DFT results

Compound  Space group  System  Method  Result  expt.
AgAlSSe  I212121  -  PBEsol  formation energy -0.67 eV/atom  -
SeO2  P41212  -  PBEsol  highest zone-centre vibration of the computed cell 820.2 cm⁻¹  -
monoclinic Sn₃Pb₃S₂Se₄  C2, No. 5  -  PBEsol  bulk modulus 56 GPa  -
orthorhombic Ta₃Pt₄Cu  Pmmm, No. 47  -  SG4  formation energy -0.50 eV/atom  -
trigonal SnSSe  P3m1, No. 156  -  r2SCAN+D3(BJ)  formation energy -0.51 eV/atom  -
HgSbO2F  P21/m  -  rVV10  lowest optical phonon at the zone centre (negative if imaginary) 42.42 cm⁻¹  -
tetragonal Hf₂ZnIn  P4/mmm, No. 123  -  LDA  density of states within about 0.2 eV of the Fermi level 0.820 states/eV per atom; mean Fermi velocity 3.297 10⁵ m/s  -
monoclinic Rb₂ZrCl₂I₄  C2/m, No. 12  -  DD-r2SCANH+SOC  calculated smallest direct gap 4.037 eV  -
cubic BeCd₃S₄  P-43m, No. 215  -  r2SCAN  volume 22.2 Å³/atom  -
thortveitite (Sc₂Si₂O₇)  -  under an applied pressure of 3 GPa  r2SCAN  calculated band gap 5.02 eV  -
monoclinic GaSe  C2/m, No. 12  -  rVV10  calculated smallest direct gap 0.711 eV  GaSe (ε, P-6m2): smallest direct gap = 2.03 eV (single crystal, optical absorption)
NbPdPt  I4mm  -  SCAN+rVV10  volume 15.7 Å³/atom  -